Computed values

amorphous SiO2 on monolayer MoS2, O vacancy (charge 0; 7.6 Å into the amorphous SiO2 from the interface; nearest its centre are Si at 1.4 Å, Si at 1.4 Å and O at 2.3 Å) in a stack by PBEsol on HSE06+D3(BJ) geometries (remark: atoms' shifts narrowly missed their lab check; one small model of the interface) → initial-state contribution to the defect-induced Si 2p binding-energy shift ΔEB, averaged over 2 atoms at a distance of 1.4 Å from the defect center -0.15 eV, defect-induced initial-state O 1s CLS of a single atom at 2.3 Å from the centre of the defect 0.09 eV, defect-induced initial-state O 1s CLS of a single atom at 2.4 Å from the centre of the defect -0.06 eV, defect-induced initial-state O 1s CLS of a single atom at 2.5 Å from the centre of the defect 0.04 eV, initial-state contribution to the defect-induced O 1s binding-energy shift ΔEB, averaged over 2 atoms 2.6 Å from the defect center (algebraically lower of 2 distinct shifts at that distance) -0.03 eV, change in O 1s binding energy on introducing the defect (initial-state model, single atom, higher in value of 2 kinds of site 2.6 Å from the defect centre) 0.15 eV
4H-SiC with a nitrided SiO2 dielectric on its polar faces, O vacancy (charge 0; 3.4 Å into the amorphous SiO2 from the interface at the C face (000-1) of 4H-SiC; nearest its centre are Si at 1.2 Å, Si at 1.4 Å and O at 2.2 Å) in a stack by PBEsol on HSE06 geometries (remark: atoms' shifts narrowly missed their lab check; one small model of the interface) → defect-induced initial-state Si 2p CLS of a single atom at 3.7 Å from the centre of the defect 0.21 eV, defect-induced initial-state O 1s CLS of a single atom at 3.8 Å from the centre of the defect 0.04 eV, defect-induced initial-state Si 2p CLS of a single atom at 3.8 Å from the centre of the defect 0.08 eV, initial-state contribution to the defect-induced Si 2p binding-energy shift ΔEB, averaged over 2 atoms at a distance of 4.1 Å from the defect center 0.03 eV
HfO2/SiO2 on Si(001) (model 2), Si dangling bond (backed by two Si and one O) with added F (charge 0; 0.1 Å into the amorphous SiO2 from the Si/SiO2 interface at the channel's upper face; nearest its centre are F at 0.8 Å, Si at 0.8 Å and O at 2.0 Å) in a stack by PBEsol on HSE06 geometries (remark: atoms' shifts narrowly missed their lab check; one small model of the interface) → defect-induced initial-state Si 2p CLS of a single atom at 4.4 Å from the centre of the defect 0.02 eV, defect-induced initial-state O 1s CLS of a single atom at 4.4 Å from the centre of the defect 0.03 eV, defect-induced initial-state O 1s CLS of a single atom at 4.7 Å from the centre of the defect -0.02 eV
ZrO2 on SiO2/Si(001), interstitial H (charge -1; 7.4 Å into the Si from the Si/SiO2 interface at the channel's lower face; nearest its centre are H at 0.0 Å, Si at 1.7 Å and Si at 2.4 Å) in a stack by PBEsol on HSE06 geometries (remark: atoms' shifts narrowly missed their lab check; one small model of the interface) → initial-state contribution to the defect-induced Si 2p binding-energy shift ΔEB, averaged over 2 atoms at a distance of 2.9 Å from the defect center -0.22 eV, initial-state Si 2p core-electron binding energy shift (ΔCEBE) induced by the defect on one atom lying 4.3 Å from its centre, the lower in value of 2 classes at that radius -0.49 eV, change in Si 2p binding energy on introducing the defect (initial-state model, single atom, higher in value of 2 kinds of site 4.3 Å from the defect centre) -0.22 eV, initial-state Si 2p core-electron binding energy shift (ΔCEBE) induced by the defect on one atom lying 4.4 Å from its centre, the lower in value of 2 classes at that radius -0.23 eV, initial-state ΔBE(Si 2p) due to the defect (avg. of 2 atoms, higher ΔBE of 2 site types 4.4 Å from defect center) -0.17 eV, defect-induced initial-state Si 2p CLS of a single atom at 4.5 Å from the centre of the defect -0.19 eV
HfO2-on-silicon system with (001) substrate orientation, Si dangling bond (backed by three Si) with N in place of the Si (charge 0; 1.0 Å into the Si from the interface; nearest its centre are N at 0.0 Å, Si at 1.8 Å and Si at 1.8 Å) in a stack by PBEsol on HSE06 geometries (remark: atoms' shifts narrowly missed their lab check; one small model of the interface) → initial-state contribution to the defect-induced Si 2p binding-energy shift ΔEB, averaged over 2 atoms at a distance of 3.4 Å from the defect center 0.01 eV, defect-induced initial-state Si 2p CLS of a single atom at 3.7 Å from the centre of the defect -0.07 eV, initial-state contribution to the defect-induced Si 2p binding-energy shift ΔEB, averaged over 3 atoms at a distance of 3.8 Å from the defect center 0.12 eV, defect-induced initial-state Si 2p CLS of a single atom at 3.9 Å from the centre of the defect 0.11 eV, defect-induced initial-state O 1s CLS of a single atom at 3.9 Å from the centre of the defect -0.01 eV, defect-induced initial-state O 1s CLS of a single atom at 4.2 Å from the centre of the defect -0.06 eV
SiO2 on Si(110), interstitial O (charge 0; 0.7 Å into the Si from the interface; nearest its centre are O at 0.0 Å, Si at 1.6 Å and Si at 1.6 Å) in a stack by PBEsol on HSE06 geometries (remark: atoms' shifts narrowly missed their lab check; one small model of the interface) → defect-induced initial-state Si 2p CLS of a single atom at 3.3 Å from the centre of the defect 0.00 eV, defect-induced initial-state O 1s CLS of a single atom at 3.4 Å from the centre of the defect -0.06 eV, defect-induced initial-state Si 2p CLS of a single atom at 3.4 Å from the centre of the defect -0.09 eV, defect-induced initial-state O 1s CLS of a single atom at 3.5 Å from the centre of the defect 0.04 eV, defect-induced initial-state Si 2p CLS of a single atom at 3.6 Å from the centre of the defect 0.03 eV, initial-state O 1s core-electron binding energy shift (ΔCEBE) induced by the defect on one atom lying 3.8 Å from its centre, the lower in value of 2 classes at that radius -0.02 eV
SiO2 on the polar faces of GaN, O vacancy (charge 0; 1.3 Å into the amorphous SiO2 from the interface at the N face (000-1) of GaN; nearest its centre are Si at 1.3 Å, Si at 1.5 Å and O at 2.2 Å) in a stack by PBEsol on HSE06 geometries (remark: atoms' shifts narrowly missed their lab check; one small model of the interface) → defect-induced initial-state Si 2p CLS of a single atom at 1.3 Å from the centre of the defect -0.14 eV, defect-induced initial-state Si 2p CLS of a single atom at 1.5 Å from the centre of the defect -0.35 eV, defect-induced initial-state O 1s CLS of a single atom at 2.2 Å from the centre of the defect 0.14 eV, defect-induced initial-state O 1s CLS of a single atom at 2.3 Å from the centre of the defect 0.20 eV, defect-induced initial-state O 1s CLS of a single atom at 2.4 Å from the centre of the defect 0.04 eV, defect-induced initial-state O 1s CLS of a single atom at 2.5 Å from the centre of the defect 0.18 eV
Hf0.5Zr0.5O2 on SiO2/Si(001), Si dangling bond (backed by three Si) (charge -1; 0.2 Å into the Si from the Si/SiO2 interface at the channel's upper face; nearest its centre are Si at 0.0 Å, Si at 2.4 Å and Si at 2.4 Å) in a stack by PBEsol on HSE06 geometries (remark: atoms' shifts narrowly missed their lab check; one small model of the interface) → initial-state contribution to the defect-induced Si 2p binding-energy shift ΔEB, averaged over 2 atoms at a distance of 3.9 Å from the defect center -0.33 eV, initial-state contribution to the defect-induced Si 2p binding-energy shift ΔEB, averaged over 2 atoms at a distance of 4.0 Å from the defect center -0.33 eV, defect-induced initial-state O 1s CLS of a single atom at 4.0 Å from the centre of the defect -0.30 eV, defect-induced initial-state O 1s CLS of a single atom at 4.1 Å from the centre of the defect -0.17 eV, defect-induced initial-state O 1s CLS of a single atom at 4.2 Å from the centre of the defect -0.30 eV, initial-state contribution to the defect-induced Si 2p binding-energy shift ΔEB, averaged over 2 atoms at a distance of 4.2 Å from the defect center -0.27 eV
HfO2/SiO2 on Si0.5Ge0.5(001) strained to Si, interstitial H (charge +1; 8.1 Å into the Si0.5Ge0.5 from the Si0.5Ge0.5/SiO2 interface at the channel's lower face; nearest its centre are H at 0.0 Å, Si at 1.6 Å and Ge at 1.7 Å) in a stack by PBEsol on HSE06 geometries (remark: atoms' shifts narrowly missed their lab check; one small model of the interface; the alloy is an ordered stand-in; includes a wider rearrangement of the stack; atoms move off their sites) → defect-induced initial-state Si 2p CLS of a single atom at 3.3 Å from the centre of the defect 0.35 eV, initial-state contribution to the defect-induced Ge 2p binding-energy shift ΔEB, averaged over 2 atoms at a distance of 3.9 Å from the defect center 0.22 eV, defect-induced initial-state Si 2p CLS of a single atom at 3.9 Å from the centre of the defect 0.22 eV, initial-state contribution to the defect-induced Ge 2p binding-energy shift ΔEB, averaged over 2 atoms at a distance of 4.0 Å from the defect center 0.23 eV, defect-induced initial-state Si 2p CLS of a single atom at 4.0 Å from the centre of the defect 0.18 eV, defect-induced initial-state Ge 2p CLS of a single atom at 4.1 Å from the centre of the defect 0.22 eV
model 2 of an amorphous SiO2 film on amorphous InGaZnO4, O vacancy (charge 0; 5.7 Å into the amorphous SiO2 from the interface; nearest its centre are Si at 1.2 Å, Si at 1.4 Å and O at 2.2 Å) in a stack by PBEsol on HSE06 geometries (remark: atoms' shifts narrowly missed their lab check; one small model of the interface) → defect-induced initial-state Si 2p CLS of a single atom at 1.2 Å from the centre of the defect -0.21 eV, defect-induced initial-state Si 2p CLS of a single atom at 1.4 Å from the centre of the defect -0.19 eV, initial-state O 1s core-electron binding energy shift (ΔCEBE) induced by the defect on one atom lying 2.2 Å from its centre, the lower in value of 2 classes at that radius 0.01 eV, change in O 1s binding energy on introducing the defect (initial-state model, single atom, higher in value of 2 kinds of site 2.2 Å from the defect centre) 0.14 eV, defect-induced initial-state O 1s CLS of a single atom at 2.3 Å from the centre of the defect 0.08 eV, initial-state O 1s core-electron binding energy shift (ΔCEBE) induced by the defect on one atom lying 2.5 Å from its centre, the lower in value of 2 classes at that radius -0.02 eV
Si0.75Ge0.25(001) channel strained to Si with HfO2/SiO2 as gate dielectric, Si vacancy (charge -1; spin moment 1 μB; 7.3 Å into the Si0.75Ge0.25 from the Si0.75Ge0.25/SiO2 interface at the channel's upper face; nearest its centre are Ge at 2.0 Å, Ge at 2.0 Å and Si at 2.0 Å) in a stack by PBEsol on HSE06 geometries (remark: atoms' shifts narrowly missed their lab check; one small model of the interface; the alloy is an ordered stand-in) → initial-state Si 2p core-electron binding energy shift (ΔCEBE) induced by the defect on one atom lying 3.7 Å from its centre, the lower in value of 2 classes at that radius -0.25 eV, change in Si 2p binding energy on introducing the defect (initial-state model, single atom, higher in value of 2 kinds of site 3.7 Å from the defect centre) -0.18 eV, initial-state contribution to the defect-induced Si 2p binding-energy shift ΔEB, averaged over 2 atoms 3.8 Å from the defect center (algebraically lower of 2 distinct shifts at that distance) -0.32 eV, initial-state ΔBE(Si 2p) due to the defect (avg. of 2 atoms, higher ΔBE of 2 site types 3.8 Å from defect center) -0.22 eV, initial-state contribution to the defect-induced Si 2p binding-energy shift ΔEB, averaged over 2 atoms 3.9 Å from the defect center (algebraically lower of 2 distinct shifts at that distance) -0.32 eV, initial-state ΔBE(Si 2p) due to the defect (avg. of 2 atoms, higher ΔBE of 2 site types 3.9 Å from defect center) -0.28 eV
Si4O5N2-on-silicon system with (001) substrate orientation, N dangling bond (backed by two Si) with added F (charge 0; 5.0 Å into the amorphous Si4O5N2 from the interface; nearest its centre are N at 0.7 Å, F at 0.7 Å and Si at 2.1 Å) in a stack by PBEsol on HSE06 geometries (remark: atoms' shifts narrowly missed their lab check; one small model of the interface) → defect-induced initial-state Si 2p CLS of a single atom at 3.2 Å from the centre of the defect -0.04 eV, initial-state O 1s core-electron binding energy shift (ΔCEBE) induced by the defect on one atom lying 3.2 Å from its centre, the lower in value of 2 classes at that radius -0.23 eV, change in O 1s binding energy on introducing the defect (initial-state model, single atom, higher in value of 2 kinds of site 3.2 Å from the defect centre) -0.01 eV, defect-induced initial-state O 1s CLS of a single atom at 3.3 Å from the centre of the defect 0.20 eV, defect-induced initial-state N 1s CLS of a single atom at 3.4 Å from the centre of the defect 0.22 eV, defect-induced initial-state Si 2p CLS of a single atom at 3.5 Å from the centre of the defect 0.04 eV
SiO2 on the polar faces of Al0.25Ga0.75N, N dangling bond (backed by three Ga) with added H (charge +1; spin moment 1 μB; 0.4 Å into the Al0.25Ga0.75N from the interface at the N face (000-1) of Al0.25Ga0.75N; nearest its centre are H at 0.5 Å, N at 0.5 Å and Ga at 2.1 Å) in a stack by PBEsol on HSE06 geometries (remark: atoms' shifts narrowly missed their lab check; one small model of the interface; its carriers may lie in a trap of the stack's own) → defect-induced initial-state Si 2p CLS of a single atom at 3.1 Å from the centre of the defect 0.66 eV, initial-state N 1s core-electron binding energy shift (ΔCEBE) induced by the defect on one atom lying 3.1 Å from its centre, the lower in value of 2 classes at that radius 0.51 eV, change in N 1s binding energy on introducing the defect (initial-state model, single atom, higher in value of 2 kinds of site 3.1 Å from the defect centre) 0.64 eV, defect-induced initial-state N 1s CLS of a single atom at 3.2 Å from the centre of the defect 0.46 eV, defect-induced initial-state Si 2p CLS of a single atom at 3.3 Å from the centre of the defect 0.93 eV, defect-induced initial-state Ga 2p CLS of a single atom at 3.4 Å from the centre of the defect 1.07 eV
Si2N2O-on-silicon system with (001) substrate orientation, O vacancy (charge 0; 0.1 Å into the Si from the interface; nearest its centre are Si at 1.4 Å, Si at 1.4 Å and O at 2.6 Å) in a stack by PBEsol on HSE06 geometries (remark: atoms' shifts narrowly missed their lab check; one small model of the interface) → initial-state Si 2p core-electron binding energy shift (ΔCEBE) induced by the defect on one atom lying 1.4 Å from its centre, the lower in value of 2 classes at that radius -0.16 eV, change in Si 2p binding energy on introducing the defect (initial-state model, single atom, higher in value of 2 kinds of site 1.4 Å from the defect centre) -0.01 eV, initial-state contribution to the defect-induced O 1s binding-energy shift ΔEB, averaged over 3 atoms 2.6 Å from the defect center (algebraically lower of 2 distinct shifts at that distance) -0.06 eV, change in O 1s binding energy on introducing the defect (initial-state model, single atom, higher in value of 2 kinds of site 2.6 Å from the defect centre) 0.02 eV, initial-state contribution to the defect-induced Si 2p binding-energy shift ΔEB, averaged over 2 atoms at a distance of 3.1 Å from the defect center 0.16 eV, defect-induced initial-state Si 2p CLS of a single atom at 3.3 Å from the centre of the defect 0.02 eV